We ran r2SCAN meta-GGA on SnZnS (No. 156) and found that its electronic density of states near the Fermi level (within about 0.2 eV) is 0.324 states/eV per atom and its mean Fermi velocity ⟨v_F⟩ is 8.433 10⁵ m/s.
We ran SevenNet-l3i5 (machine-learned potential) on TlY3Mg2 (No. 164) and found that its elastic tensor component C44 is 12.98 GPa, its VRH Poisson's ratio is 0.346, its longitudinal sound velocity v_l (polycrystalline) is 3.572 km/s, its isotropic aggregate V_S is 1.732 km/s and its θ_D^el is 192.5 K.